{"formula": "amorphous HfO2 with 6.7 OH per nm²", "case": "reaction [C5H13O2Si]* + Ru(tmm)(CO)3 → [C5H13O2Si]Ru(tmm)(CO)2* + CO (Ru(tmm)(CO)3 = tricarbonyl(trimethylenemethane)ruthenium) at a full inhibitor layer of trimethoxy(propyl)silane (bound by Si(nPr)(OMe)3 + H* → SiC5H13O2* + CH4O; 2.5 per nm²), less one molecule per cell,, 1.19 nm² cell, gas at 10 Pa", "xc": "transition-state theory on optB88-vdW//r2SCAN+rVV10", "remark": "not checked against measurements; an unconfirmed saddle; one patch of a glass that a learned potential made; with estimated vibrations", "base-10 logarithm of the per-site net rate in s⁻¹ at 150 °C, assuming no competing reactions": -12.8, "base-10 logarithm of the per-site net rate in s⁻¹ at 250 °C, assuming no competing reactions": -10.7, "base-10 logarithm of the per-site net rate in s⁻¹ at 350 °C, assuming no competing reactions": -9.2}
{"formula": "amorphous Al2O3 with 7.2 OH/nm²", "case": "reaction O-H* + SiMe3(NEt2) → O-SiMe3* + HNEt2 (SiMe3(NEt2) = (diethylamino)trimethylsilane), at a gas pressure of 10 Pa, in a 1.11 nm² simulation cell", "xc": "transition-state theory on rev-vdW-DF2//r2SCAN+rVV10", "remark": "this method missed its lab check on sticking probabilities; one patch of a glass that a learned potential made; the slab has a lower form", "base-10 logarithm of the per-site net rate in s⁻¹ at 150 °C, assuming no competing reactions": -4.1, "base-10 logarithm of the per-site net rate in s⁻¹ at 250 °C, assuming no competing reactions": -4.0, "base-10 logarithm of the per-site net rate in s⁻¹ at 350 °C, assuming no competing reactions": -4.0, "base-10 logarithm of the per-site net rate in s⁻¹ at 450 °C, assuming no competing reactions": -3.9}
{"formula": "amorphous TiO2 with 4.1 OH/nm²", "case": "reaction O-[C5H13O2Si]* + HfCl4 → O-HfCl3* + [C5H13O2Si]Cl* at a full inhibitor layer of trimethoxy(propyl)silane (bound by Si(nPr)(OMe)3 + H* → SiC5H13O2* + CH4O; 2.0 per nm²), less one molecule per cell,, at a gas pressure of 10 Pa, in a 1.46 nm² simulation cell", "xc": "transition-state theory on rev-vdW-DF2//r2SCAN+rVV10", "remark": "not checked against measurements; one patch of a glass that a learned potential made; other bonds change too; the product can fall back, so it assumes a further step that takes 1 s; with estimated vibrations", "base-10 logarithm of the per-site net rate in s⁻¹ at 150 °C, assuming no competing reactions": -12.5, "base-10 logarithm of the per-site net rate in s⁻¹ at 250 °C, assuming no competing reactions": -10.2, "base-10 logarithm of the per-site net rate in s⁻¹ at 350 °C, assuming no competing reactions": -10.0}
{"formula": "Ru (0001), bare", "case": "reaction [C6H5N]H* + Ta(NtBu)(NMe2)3 → [C6H5N]Ta(NtBu)(NMe2)2* + HNMe2 (Ta(NtBu)(NMe2)3 = (tert-butylimido)tris(dimethylamido)tantalum) at a full inhibitor layer of aniline (bound by aniline → C6H6N* + ½ H2; 1.9 per nm²), at a gas pressure of 10 Pa, in a 1.57 nm² simulation cell", "xc": "transition-state theory on rev-vdW-DF2//r2SCAN+rVV10", "remark": "not checked against measurements; with estimated vibrations", "base-10 logarithm of the per-site net rate in s⁻¹ at 150 °C, assuming no competing reactions": -4.0, "base-10 logarithm of the per-site net rate in s⁻¹ at 250 °C, assuming no competing reactions": -4.6, "base-10 logarithm of the per-site net rate in s⁻¹ at 350 °C, assuming no competing reactions": -4.9}
{"formula": "amorphous Si3N4 with 4.3 NH2 and 4.3 NH per nm²", "case": "reaction N-H* + HfCp(NMe2)3 → N-Hf(C5H5)(NMe2)2* + HNMe2 (HfCp(NMe2)3 = (cyclopentadienyl)tris(dimethylamido)hafnium) at a full inhibitor layer of acetic acid (bound by AcOH + NH2* → C2H3O2* + NH3; 4.3 per nm²), 1.16 nm² cell, gas at 10 Pa", "xc": "transition-state theory on optB88-vdW//r2SCAN+rVV10", "remark": "not checked against measurements; a spectator ligand has slipped on or left its metal; from a constrained structure, not a true saddle; its edge-sharing tetrahedra may be unusually reactive; one patch of a glass that a learned potential made; the slab has a lower form; with estimated vibrations", "base-10 logarithm of the per-site net rate in s⁻¹ at 150 °C, assuming no competing reactions": -18.8, "base-10 logarithm of the per-site net rate in s⁻¹ at 250 °C, assuming no competing reactions": -16.0, "base-10 logarithm of the per-site net rate in s⁻¹ at 350 °C, assuming no competing reactions": -14.1}
{"formula": "bare W(110)", "case": "reaction WCl5 → WCl4* + Cl* at a full inhibitor layer of aniline (bound by aniline → C6H6N* + ½ H2; 2.0 per nm²), less one molecule per cell,, 1.48 nm² cell, gas at 10 Pa", "xc": "transition-state theory on optB88-vdW//r2SCAN+rVV10", "remark": "not checked against measurements; the product can fall back, so it assumes a further step that takes 1 s; with estimated vibrations", "base-10 logarithm of the per-site net rate in s⁻¹ at 250 °C, assuming no competing reactions": 0.4, "base-10 logarithm of the per-site net rate in s⁻¹ at 400 °C, assuming no competing reactions": 0.3, "base-10 logarithm of the per-site net rate in s⁻¹ at 550 °C, assuming no competing reactions": 0.3}
{"formula": "Pt (111), bare", "case": "reaction Ru(tmm)(CO)3 → Ru(tmm)(CO)2* + CO* (Ru(tmm)(CO)3 = tricarbonyl(trimethylenemethane)ruthenium) at a full inhibitor layer of butanethiol (bound by BuSH → C4H9S* + ½ H2; 5.4 per nm²), less one molecule per cell,, at a gas pressure of 10 Pa, in a 1.67 nm² simulation cell", "xc": "transition-state theory on rev-vdW-DF2//r2SCAN+rVV10", "remark": "not checked against measurements; a higher saddle may lie on the way; from a constrained structure, not a true saddle; the product can fall back, so it assumes a further step that takes 1 s; with estimated vibrations", "base-10 logarithm of the per-site net rate in s⁻¹ at 150 °C, assuming no competing reactions": -14.4, "base-10 logarithm of the per-site net rate in s⁻¹ at 250 °C, assuming no competing reactions": -14.3, "base-10 logarithm of the per-site net rate in s⁻¹ at 350 °C, assuming no competing reactions": -14.1}
{"formula": "amorphous SiO2 with 4.1 OH/nm²", "case": "reaction O-H* + MoOCl4 → O-MoOCl3* + HCl at a full inhibitor layer of bis(dimethylamino)dimethylsilane (bound by SiMe2(NMe2)2 + H* → SiC4H12N* + C2H7N; 2.1 per nm²), at a gas pressure of 10 Pa, in a 1.45 nm² simulation cell", "xc": "transition-state theory on rev-vdW-DF2//r2SCAN+rVV10", "remark": "not checked against measurements; one patch of a glass that a learned potential made; the adsorbed precursor is ionized, so this holds only at about one per cell; the slab has a lower form; with estimated vibrations", "base-10 logarithm of the per-site net rate in s⁻¹ at 250 °C, assuming no competing reactions": -6.0, "base-10 logarithm of the per-site net rate in s⁻¹ at 400 °C, assuming no competing reactions": -4.9, "base-10 logarithm of the per-site net rate in s⁻¹ at 550 °C, assuming no competing reactions": -4.2}
{"formula": "Cu (111), bare", "case": "reaction HfCp(NMe2)3 → Hf(C5H5)(NMe2)2* + NMe2* (HfCp(NMe2)3 = (cyclopentadienyl)tris(dimethylamido)hafnium) at a full inhibitor layer of benzotriazole (bound by benzotriazole → C6H4N3* + ½ H2; 4.7 per nm²), less one molecule per cell,, at a gas pressure of 10 Pa, in a 1.48 nm² simulation cell", "xc": "transition-state theory on optB88-vdW//r2SCAN+rVV10", "remark": "not checked against measurements; a surface atom is drawn up, over an unknown barrier; from a constrained structure, not a true saddle; the final products' energy is unknown; the inhibitors move aside, over an unknown barrier; with estimated vibrations", "base-10 logarithm of the per-site net rate in s⁻¹ at 150 °C, assuming no competing reactions": -28.0, "base-10 logarithm of the per-site net rate in s⁻¹ at 250 °C, assuming no competing reactions": -23.7, "base-10 logarithm of the per-site net rate in s⁻¹ at 350 °C, assuming no competing reactions": -20.7}
{"formula": "Mo (110), bare", "case": "reaction Mo(NMe2)4 → Mo(NMe2)3* + NMe2* (Mo(NMe2)4 = tetrakis(dimethylamido)molybdenum) at a full inhibitor layer of bis(dimethylamino)dimethylsilane (bound by SiMe2(NMe2)2 → SiC6H17N2* + ½ H2; 2.0 per nm²), at a gas pressure of 10 Pa, in a 1.54 nm² simulation cell", "xc": "transition-state theory on r2SCAN+rVV10", "remark": "not checked against measurements; a product has no bond to the surface, and might desorb; an unconfirmed saddle; its electronic state is in doubt; the inhibitors move aside, over an unknown barrier; the product can fall back, so it assumes a further step that takes 1 s; with estimated vibrations", "base-10 logarithm of the per-site net rate in s⁻¹ at 150 °C, assuming no competing reactions": -22.7, "base-10 logarithm of the per-site net rate in s⁻¹ at 250 °C, assuming no competing reactions": -21.1, "base-10 logarithm of the per-site net rate in s⁻¹ at 350 °C, assuming no competing reactions": -20.5}
{"formula": "TiN (100), bare", "case": "reaction [C2H5O]* + Ru(tmm)(CO)3 → [C2H5O]Ru(tmm)(CO)2* + CO (Ru(tmm)(CO)3 = tricarbonyl(trimethylenemethane)ruthenium) at a full inhibitor layer of ethanol (bound by EtOH → C2H5O* + ½ H2; 6.7 per nm²), at a gas pressure of 10 Pa, in a 1.78 nm² simulation cell", "xc": "transition-state theory on optB88-vdW//r2SCAN+rVV10", "remark": "not checked against measurements; from a constrained structure, not a true saddle; its electronic state is in doubt; the final products' energy is unknown; with estimated vibrations", "base-10 logarithm of the per-site net rate in s⁻¹ at 150 °C, assuming no competing reactions": -62.1, "base-10 logarithm of the per-site net rate in s⁻¹ at 250 °C, assuming no competing reactions": -50.7, "base-10 logarithm of the per-site net rate in s⁻¹ at 350 °C, assuming no competing reactions": -42.9}
{"formula": "Mo native oxide, modeled as a-MoO3 with 4.1 OH/nm²", "case": "reaction [C6H5N]H* + Hf(NMe2)4 → [C6H5N]Hf(NMe2)3* + HNMe2 (Hf(NMe2)4 = tetrakis(dimethylamido)hafnium) at a full inhibitor layer of aniline (bound by aniline + OH* → C6H6N* + H2O; 2.7 per nm²), less one molecule per cell,, at a gas pressure of 10 Pa, in a 1.46 nm² simulation cell", "xc": "transition-state theory on optB88-vdW//r2SCAN+rVV10", "remark": "not checked against measurements; a higher saddle may lie on the way; a structure isn't fully relaxed; from a constrained structure, not a true saddle; its electronic state is in doubt; one patch of a glass that a learned potential made; with estimated vibrations", "base-10 logarithm of the per-site net rate in s⁻¹ at 150 °C, assuming no competing reactions": -0.9, "base-10 logarithm of the per-site net rate in s⁻¹ at 250 °C, assuming no competing reactions": 1.8, "base-10 logarithm of the per-site net rate in s⁻¹ at 350 °C, assuming no competing reactions": 1.9}
{"formula": "unpassivated, adsorbate-free p(2x2) Ge(100) with asymmetric surface dimers", "case": "reaction SiH3Me → SiH2Me* + H* (SiH3Me = methylsilane), at a gas pressure of 10 Pa, in a 1.28 nm² simulation cell", "xc": "transition-state theory on optB88-vdW//r2SCAN+rVV10", "remark": "r2SCAN+rVV10 missed its lab check on sticking probabilities; a lower path may exist; the product can fall back, so it assumes a further step that takes 1 s", "base-10 logarithm of the per-site net rate in s⁻¹ at 150 °C, assuming no competing reactions": -2.8, "base-10 logarithm of the per-site net rate in s⁻¹ at 250 °C, assuming no competing reactions": -2.0, "base-10 logarithm of the per-site net rate in s⁻¹ at 350 °C, assuming no competing reactions": -1.9, "base-10 logarithm of the per-site net rate in s⁻¹ at 450 °C, assuming no competing reactions": -3.0}